When niobium at the tantalum position (next to 8 Ta) in monoclinic Ta₇Mo (No. 12) (1/28 substitution) is calculated with rMS-RPBEl, the N(E) within ~0.4 eV of EF is 1.186 states/eV per atom.